Formula & Space group & Case & Method & Result \\
\hline
hafnium nickel antimonide Hf$_{3}$Ni$_{4}$Sb$_{4}$ & I$\bar{4}$2m & - & HSE06 & calculated band gap 0.85 eV \\
HfCuRbTe$_{2}$Se & Cmcm & - & r2SCAN+rVV10 & formation energy -1.03 eV/atom \\
Sc$_{2}$SrSi$_{3}$O$_{10}$ & P2$_{1}$/m & - & r²SCAN & electron mass (along b) 15 m_e; electron mass (at 10° from the normal to the bc plane) 33 m_e \\
Y5RuRh4 & P4/mmm & 99Ru Mössbauer spectrum & r²SCAN & isomer shift against Ru metal (Ru) -0.18 mm/s; quadrupole coupling (Ru) 0.22 mm/s; field gradient Vzz (Ru) 2.80 ×10²¹ V/m²; field gradient's asymmetry (Ru) 0.00 \\